DFT results

Q: What does ωB97M-V//ωB97X-D3(BJ) give for gaseous BH2(SiMe3) (name: (trimethylsilyl)borane)?
A: The B 2p share of the orbital emptied by vertical ionization is 34 %, the Si 3p share of the orbital emptied by vertical ionization is 24 %, the C 2p share of the orbital emptied by vertical ionization is 18 %, the H 1s share of the orbital emptied by vertical ionization is 14 %, the share of the orbital emptied by vertical ionization that lies outside the free atoms' occupied shells is 5 % and the root-mean-square radius of the orbital emptied by vertical ionization is 1.9 Å.

Q: What does ωB97M-V//ωB97X-D3(BJ) give for gaseous BEt2 (name: diethylboron)?
A: The B 2p share of the orbital emptied by vertical ionization is 57 %, the B 2s share of the orbital emptied by vertical ionization is 14 %, the H 1s share of the orbital emptied by vertical ionization is 13 %, the C 2p share of the orbital emptied by vertical ionization is 5 %, the share of the orbital emptied by vertical ionization that lies outside the free atoms' occupied shells is 8 % and the root-mean-square radius of the orbital emptied by vertical ionization is 1.6 Å.

Task: estimate the ωB97M-V//ωB97X-D3(BJ) result for gaseous BF2(NH3) (name: amminedifluoroboron).
Answer: B 2p share of the orbital emptied by vertical ionization 36 %, B 2s share of the orbital emptied by vertical ionization 28 %, F 2p share of the orbital emptied by vertical ionization 14 %, H 1s share of the orbital emptied by vertical ionization 6 %, share of the orbital emptied by vertical ionization that lies outside the free atoms' occupied shells 12 % and root-mean-square radius of the orbital emptied by vertical ionization 1.6 Å

Task: estimate the ωB97M-V//ωB97X-D3(BJ) result for gaseous BBrI (name: bromoiodoboron).
Answer: B 2p share of the orbital emptied by vertical ionization 33 %, B 2s share of the orbital emptied by vertical ionization 23 %, I 5p share of the orbital emptied by vertical ionization 20 %, Br 4p share of the orbital emptied by vertical ionization 15 %, share of the orbital emptied by vertical ionization that lies outside the free atoms' occupied shells 9 % and root-mean-square radius of the orbital emptied by vertical ionization 1.9 Å

Task: estimate the ωB97M-V//ωB97X-D3(BJ) result for gaseous BH(NMe3) (name: hydrido(trimethylamine)boron) (remark: a ground state's spin is unsure).
Answer: B 2p share of the orbital emptied by vertical ionization 54 %, B 2s share of the orbital emptied by vertical ionization 31 %, H 1s share of the orbital emptied by vertical ionization 5 %, share of the orbital emptied by vertical ionization that lies outside the free atoms' occupied shells 5 % and root-mean-square radius of the orbital emptied by vertical ionization 1.5 Å